DFT results

## Y3PtAgAuIn3 (P-6)
r2SCAN results
elastic constant (C11): 152 GPa
elastic constant (C12): 55.4 GPa
elastic constant (C13): 77.6 GPa
elastic constant (C33): 107 GPa
elastic constant (C44): 60.8 GPa

## NpCl3F (C2/m)
r²SCAN+rVV10 results
hole mass within layers: 4.7 m_e
hole density of states mass: 5.5 m_e
effective density of valence states at 300 K: 3.3e+20 per cm³
distance to the next valence band of its spin: 0.06 eV
distance to the valence top of the other spin: 0.97 eV